Calculated properties

With PBEsol+D3, we obtain for SrLa2Te2F4 (space group I4/mmm) an orientationally averaged effective hole mass (harmonic average) of 0.416 m0. With r2SCAN, we obtain for MgCu2SnTe4 (space group #121) an orientationally averaged effective hole mass (harmonic average) of 0.166 m0, an isotropic shear modulus μ (Hill approximation) of 19.74 GPa, a modulus of elasticity (Hill average) of 52.04 GPa, an elastic stiffness coefficient c11 of 62.98 GPa and an elastic stiffness coefficient c12 of 39.88 GPa.